Calculated properties

compound	symmetry	case	method	remark	result
gas-phase dissociation MoOCl(NEtMe) → MoO(NEtMe) + Cl	-	-	CCSD(T)//ωB97X-D3(BJ)	not checked against measurements; some of this molecule's thresholds have a large triples correction; a ground state's spin is unsure	BDE(0 K) 4.41 eV
alpha-quartz GeO2	P3121	P_Ge, total spin moment of 1 μB in the 0 charge state and 0 μB in the -1 charge state	DD-r2SCAN + one-dimensional multiphonon theory with HSE06 coupling	one charge is never the lowest (negative U); such values missed their lab check badly, and real capture can be far faster	direct non-radiative multiphonon capture cross-section for electrons at 300 K, defect initially in charge state 0 6.4e-15 cm²
trigonal YOF	-	Li_i	DFT (r2SCAN)	this charge state isn't settled	Bader charge of the Li atom in charge state -1 0.90 e
clean Mo(110)	-	C atom (bonded to 3 H and C; one of 6 alike) of intact adsorbed W(NtBu)2(NMe2)2, coverage = 0.65/nm2	r2SCAN ΔSCF on r2SCAN+rVV10 geometries	not checked against measurements; partly dissociated, with a bond stretched by over 18%; at best metastable, as a reacted form is lower	core-level C 1s binding-energy shift (relative to C bonded to 3 H and C in gaseous W(NtBu)2(NMe2)2, after adding the adsorbate-free surface's work function) -0.78 eV; initial-state part of the C 1s shift (relative to C bonded to 3 H and C in gaseous W(NtBu)2(NMe2)2, after adding the adsorbate-free surface's work function) 1.53 eV; final-state (screening) part of the C 1s shift (relative to C bonded to 3 H and C in gaseous W(NtBu)2(NMe2)2, after adding the adsorbate-free surface's work function) -2.31 eV
single aluminum adatom at an A-type step, with its square microfacet, on Ag(111)	-	-	RPBE	the same calculation in r2SCAN+rVV10 missed its lab check on barriers; the adatom is metastable, as it's lower once it enters or rearranges the surface	upper-terrace diffusion barrier (hopping) 0.040 eV; energy barrier for hops parallel to the step, at its lower edge 0.397 eV; descent saddle-point energy for the hop mechanism, relative to the upper-edge adsorption site 0.326 eV; ESB for a descending hop (descent transition state relative to terrace transition state) 0.278 eV; step-descent barrier by exchange, from the upper step edge 0.000 eV; Ehrlich–Schwoebel barrier for exchange (step-descent saddle energy minus terrace saddle energy) -0.048 eV
amorphous phase of ZrSiO4	-	reaction Si-O + H2 → Si-H + H-O of one molecule with one Si-O bond, one site chosen for a low-lying TS, bond length 1.59 Å, attacked Si neighbors: 4 O, leaving O neighbors: 1 Si + 1 Zr, Si–O–Zr angle: 126°	r2SCAN+rVV10	a learned potential made the glass	change in zero-point energy on forming the prereaction complex from the gas-phase molecule and the empty glass 0.13 eV
InGaZnO4 (amorphous, bare surface)	-	C atom (in C4H12HfN2; bonded to 3 H and N; one of 4 alike) of the adsorbed product of the step Hf(NMe2)3* → Hf(NMe2)2* + NMe2* (earlier: Hf(NMe2)4 dissociates at its bond to NMe2), coverage = 0.86/nm2	PBEsol ΔSCF on r2SCAN+rVV10 geometries	not checked against measurements; one small patch, and a learned potential made the glass; the product may have lower forms	core-level C 1s binding-energy shift relative to C bonded to 3 H and N in gaseous Hf(NMe2)4, a mean over 8 such atoms 0.15 eV
reactant complex of the gas-phase protolysis MgCp2 + N2H4 → Mg(NH2NH)Cp + CpH	-	singlet state	ωB97M-V//ωB97X-D3(BJ)	not checked against measurements	relative enthalpy at 298 K (vs. separated reactants) -41.9 kJ/mol
a-InZnO (In:Zn = 1:2)	-	O atom (bonded to 2 In and 2 Zn; 2.55 Å from the defect) at two interstitial H from a split H2 (charge 0; as one H on metal and a hydroxyl; the metals nearest to either H are Zn at 1.6 Å, Zn at 2.4 Å, Zn at 2.4 Å, Zn at 2.5 Å and In at 2.6 Å)	HSE06 on r2SCAN geometries	such values missed their lab check; a learned potential made the glass	¹⁷O QCC (C_Q) 1.80 MHz
C2H2(ads) → 2 CH(ads) on Mo3Si(110) (Si-terminated) with a preadsorbed Si coverage of 17.7 nm⁻²	-	1.35 nm² surface supercell	rev-vdW-DF2	this method missed its lab check on clean surfaces' barriers; the surface itself rearranges; an adsorbed state may be short-lived; the search may have missed a lower arrangement of the layer; the barrier may be too low, as DFT didn't follow the whole path	reverse reaction barrier with respect to separately adsorbed products 1.70 eV
the reaction NH2* → NH* + H* on Ru(10-15) precovered with 8.9 NH per nm²	-	1.35 nm² cell	rev-vdW-DF2	not checked against measurements; the layer rearranges into a higher form than its reference, and a lower one may exist	energy change of the surface reaction, each species adsorbed on its own 0.40 eV
the reaction SiH3CH3* → SiH2CH3* + H* on Si-terminated Mo5Si3(110)	-	-	RPBE//rev-vdW-DF2	the barrier may be too low, as DFT didn't follow the whole path; it probably has a faster way to split	barrier height from the adsorbed reactant to the transition state 0.02 eV; TS energy vs. gas-phase reactant -0.47 eV
sublimation Ga2(C5H12N3)2(NMe2)4(s) → Ga2(C5H12N3)2(NMe2)4(g) (C5H12N3 has SMILES CN(C)C(=[N-])N(C)C)	-	molecular crystal, SG P-1, 2 f.u./primitive cell, hypothetical packing from the Al analog, disordered structure modeled as ordered	r2SCAN+rVV10//rev-vdW-DF2	the same calculation in rev-vdW-DF2 missed its lab check on differences between like compounds	vibrationless sublimation energy Δ_subE at 0 K 163.5 kJ/mol; heat of sublimation at 298 K (approximated as static energy − 2RT) 158.5 kJ/mol
(110) CoF2 surface	-	reaction CoCl2* → Co vacancy + CoCl2(g) at a top Co atom (originally bonded to 5 F), surface unit cell of 1.25 nm²	rev-vdW-DF2//r2SCAN+rVV10	not checked against measurements; a structure isn't fully relaxed; its electronic state is in doubt	energy change on desorption of the etch product 3.13 eV
InP	F-43m	ordered alloy with N substituting for 1 of 8 P atoms, electrically neutral F-43m cell of In8P7N, shear loading along [11-2] on (111), fully relaxed apart from the imposed shear	RPBE	-	true shear stress τ at γ = 21% 3.41 GPa; true shear stress τ at γ = 24.5% 3.68 GPa; true shear stress τ at γ = 28% 3.89 GPa; true shear stress τ at γ = 31.5% 4.03 GPa; true shear stress τ at γ = 35% 3.91 GPa
clean GaN(11-20)	-	neutral Sb atom on N's site, 1.14 nm² cell	HSE06-D3(BJ)//r2SCAN+rVV10	r2SCAN+rVV10 missed its lab check; includes a rearrangement of the surface	energy change on moving the solute from the fifth to the second atomic layer (negative if favourable) -1.14 eV; fifth-to-third atomic layer segregation energy ΔE_seg (negative when energetically favored) -0.48 eV
amorphous oxide with a metal composition of In:Ga:Zn = 4:2:3	-	O atom (bonded to 2 In and 1 Zn; to 3 In and 1 Zn without the defect; 3.00 Å from the defect) at an O vacancy with one H 2.8 Å away (charge -1; as H on metal; the missing O was bonded to 3 In; the metals nearest to the vacant site are In at 1.9 Å, In at 2.0 Å, In at 2.5 Å, In at 3.1 Å and In at 3.2 Å)	DFT (r2SCAN)	such values missed their lab check; a learned potential made the glass; metals trap two of the electrons, and in HSE06 such forms are almost never as stable as charge +1; the sign means little, as η is near 1	¹⁷O QCC (C_Q) 3.04 MHz; η (EFG) 0.98
3C-SiC	-	Al_Si–Al_Si complex, 3C polytype, charge -1, spin 1/2, about C2v symmetry, nucleus: C with 4 Si at 1.87 to 1.89 Å, 3.0 Å from the atom with the most spin, mean of 4 alike	DD-PBE0 on HSE06 geometries	-	¹³C isotropic hyperfine parameter a_iso 2.29 MHz; anisotropic ¹³C HFC A_aniso (A∥ = A_iso + 2A_aniso) 2.78 MHz; Voronoi spin population of the atom 0.023 electrons
free-standing β-Ga2O3 (100) slab (C2/m phase) with 6 cation layers	-	Miller indices for a 12.2 × 3.0 × 5.8 Å cell, 2×1 supercell, unpassivated, 2 Zn_Ga + 1 V_O per 35 Å² cell, dopants in the central layers	r2SCAN on r2SCAN+rVV10 geometries	not checked against measurements	solution energy (taking up wurtzite ZnO and giving off β-Ga2O3) 0.859 eV per Zn; absolute change on doping in the vacuum-level difference between the two faces 0.12 eV
Ta	Im-3m	Zn substituting for Ta at a ⟨100⟩ edge dislocation, Burgers vector b = ⟨100⟩, ξ = ⟨011⟩, glide on (011), linear defect density of 1 per 9.3 Å	r2SCAN on PBEsol geometries	this method missed its lab check	dislocation binding energy Eb (Eb > 0 means attraction) 1.49 eV
amorphous oxide with a metal composition of In:Ga:Zn = 3:1:2	-	Zn atom (bonded to 4 O; 3.00 Å from the defect) at an O vacancy with one H 2.3 Å away (charge -1; as H on metal; the missing O was bonded to 3 In and 1 Ga; the metals nearest to the vacant site are Ga at 1.8 Å, In at 2.1 Å, In at 2.3 Å, In at 2.7 Å and Zn at 3.0 Å)	HSE06 on r2SCAN geometries	such values missed their lab check; a learned potential made the glass; the structure isn't a minimum in HSE06; it may ionize in a larger cell; metals trap two of the electrons, and in HSE06 such forms are almost never as stable as charge +1	C_Q (e²qQ/h) of ⁶⁷Zn 27.9 MHz
clean rutile TiO2 (110) surface	-	ordered monolayer of the thiol C6HF5S (R-SH → RS* + H*, R = pentafluorophenyl, H* on a surface anion), areal density 3.49 nm⁻², 2-molecule supercell	BEEF-vdW on rev-vdW-DF2 geometries	not checked against measurements; sensitive to the slab's thickness; not every molecule is bonded to the surface; protons moved, so the layer isn't quite the equation's product	energy of reaction per attached molecule starting from the unfunctionalised substrate and the gas (negative if downhill) -0.73 eV
fluorinated wurtzite ZnO(10-10), with 11.9 F per nm²	-	surface O atom (bonded to 2 Zn, and to Si of the adsorbate; 1.5 Å below the adsorbate-free surface's top heavy atom) beside reacted SiHCl3 (split into Cl2HSi (on O) and Cl (on Zn)), coverage 0.75 per nm²	HSE06 ΔSCF on r2SCAN+rVV10 geometries	its lab check passed, but had no case like this; the surface is metastable, as it has a lower form; other products may be lower	O 1s core ionization energy (relative to the vacuum level of the surface with no adsorbate, calibrated using one experimental peak) 538.86 eV; ΔEB(O 1s) relative to the substrate line 1.61 eV
outward hopping of S at the Si termination of ZrSi2(021)	-	axes c < a < b, 1.6 S atoms/nm², from its most stable site 2.58 to 5.16 Å deep to that up to 2.58 Å deep	r2SCAN+rVV10 on rescaled rev-vdW-DF2 geometries	not checked against measurements; metastable, as a structure with a displaced host atom lies over 1 eV lower; a lower route may have been missed; the saddle leads to a state with a displaced host atom; not the effective barrier, as the route passes a lower minimum that would trap the atom	transition-state energy relative to the initial state, excluding zero-point energy 0.14 eV
wurtzite GaN	P63mc	Sc on Ga's site next to interstitial F, net spin 0 μB at charge +1 and 1 μB at charge 0	hybrid DFT (HSE06)	the same atoms are lower as another defect; one charge is never the lowest (negative U); from an extrapolated curve; such values missed their lab check	reorganisation energy λ for q = +1, starting at the q = 0 equilibrium geometry 1.60 eV; reorganisation energy λ for q = 0, starting at the q = +1 equilibrium geometry 3.96 eV
(111) CaF2 surface	-	ligand transfer F* + Hhfac → hfac* + HF, which hands hfac to a top Ca atom (originally bonded to 7 F), surface unit cell of 1.52 nm²	RPBE//r2SCAN+rVV10	r2SCAN+rVV10 missed its lab check on barriers; a lower path may exist; no saddle was found	activation energy from the adsorbed state 0.56 eV
gaseous BH2F	-	name: fluoroborane	binary-encounter-Bethe (BEB) theory on Hartree-Fock orbitals with an ωB97M-V threshold	this method missed its lab check	total electron-impact ionization cross section at the peak 3.35 Å²
pristine C54 TiSi2(001)	-	surface Si atom (bonded to 4 Ti, and to Hf of the adsorbate; 0.1 Å above the adsorbate-free surface's top heavy atom) beside intact adsorbed HfCp(NMe2)3, coverage = 0.64/nm2	PBEsol ΔSCF on r2SCAN+rVV10 geometries	its lab check passed, but had no case like this; the thin slab distorts; the surface is metastable, as it has a lower form; partly dissociated, with a bond stretched by over 18%; at best metastable, as a reacted form is lower	BE(Si 2p3/2) relative to the Fermi edge with single-line experimental calibration 99.29 eV; ΔEB(Si 2p3/2) relative to the substrate line 0.13 eV
MgZnO2 (Pmc21) with F on 3.12% of the O sites (1.3×10²¹ cm⁻³)	-	ordered alloy, periodic array of neutral dopants, site beside 2 Mg and 2 Zn, at the undoped r2SCAN lattice, site symmetry m, no spin-orbit coupling	LAK on r2SCAN geometries	the same calculation in HSE06 missed its lab check; another form is close in energy, and other methods may prefer it	BM shift (undoped host, RBA, same electron density n) 1.094 eV; optical mass for the same number of electrons added to the frozen bands of the undoped host 0.505 m_e; unscreened plasma frequency ħω_p (rigid-band model of the undoped host, same electron density) 1.90 eV
amorphous In-Ga-Zn oxide (In:Ga:Zn = 1:2:1)	-	In atom (neighbours O at 2.11, 2.11, 2.12, 2.14, 2.20 and 2.38 Å; nearest metal Zn at 3.03 Å), defect-free, quenched sample 7	DFT (r2SCAN)	not checked against measurements; a learned potential made the glass	initial-state ΔBE(In 1s) vs. the In mean in the defect-free film -0.47 eV
the reaction SiN(CH3)2* → N(CH3)2* + Si* on Ni/Si-terminated NiSi(010) (axes b < a < c)	-	-	r2SCAN+rVV10//rev-vdW-DF2	not checked against measurements	energy change of the surface reaction, each species adsorbed on its own 0.04 eV
the reaction CH2N* → CH2* + N* on Al-terminated Ni2Al3(10-11)	-	-	rev-vdW-DF2	this method missed its lab check; a structure isn't fully relaxed	barrier height from the adsorbed reactant to the transition state 1.09 eV